First-principles data

With r²SCAN, we obtain for one extra Ga atom in niobium diboride (NbB$_{2}$) in P6/mmm (having taken the site of one B, which it pushed off) a local magnetic moment on Ga of 0 Bohr magnetons, a relaxation volume ΔV$_{rel}$ of 21.3 Å³ and a minimum Ga-B distance of 1.99 angstrom.
Calculations on one extra Ga atom in tungsten silicide (WSi$_{2}$) in I4/mmm (having taken the site of one Si, which it pushed off) with r²SCAN yield a local magnetic moment on Ga of 0 Bohr magnetons, a relaxation volume ΔV$_{rel}$ of 21.1 Å³, a minimum Ga-Si distance of 2.48 angstrom and a minimum Ga-W distance of 2.60 angstrom.